When SiC (P63mc) is measured, the electronic permittivity is 6.51 (2H, in the basal plane) and the refractive index is 2.6686 (2H, at 500 nm). When SiC (phase not stated) is measured, the size of the birefringence is 0.043 (single crystal, at 589 nm). 2H-silicon carbide in P6_3mc (starting prototype: wurtzite) was studied in GGA-PBEsol, where its lowest zone-centre optic mode frequency (negative when imaginary) equals 253.4 cm-1, its average ε∞ equals 7.128, its long-wavelength refractive index n∞ averaged over polarisation directions equals 2.670 and its extraordinary minus ordinary refractive index equals 0.071.
Within PET-MAD-S 1.6+D3(BJ) (machine-learned potential), a 2D slab of MoS4W (+6% equibiaxial in-plane strain) is found to have a lowest zone-centre optic mode frequency (negative when imaginary) of 130.6 cm-1.
A sheet of YZrCl2 was studied in PET-MAD-S 1.6 (machine-learned potential), where its lowest zone-centre optic mode frequency (negative when imaginary) equals 69.28 cm-1.
Within GGA-PBE, CdSe in Fm-3m (+2.4% uniaxial strain along [111]) is found to have a lowest zone-centre optic mode frequency (negative when imaginary) of 76.69 cm-1.